Al1 In1 O2 (space group R-3m), temperature: 300 | Boltzmann equation in the hybrid HSE06 (remark: metallic, and in good metals electrons carry most of the heat; the lattice part leaves out scattering by electrons, so may be too high) | mean lattice thermal conductivity at 300 K by the Boltzmann equation in HSE06 35.48 W/(m K) | lattice thermal conductivity in its worst direction at 300 K by the Boltzmann equation in HSE06 24.60 W/(m K) | ratio of the best direction's lattice thermal conductivity to the worst's at 300 K by the Boltzmann equation in HSE06 1.66 | mean width of the phonons, as a share of their frequency, at 300 K by the Boltzmann equation in HSE06 1.02 % | share of the lattice thermal conductivity that is tunnelling between modes at 300 K by the Boltzmann equation in HSE06 0.52 %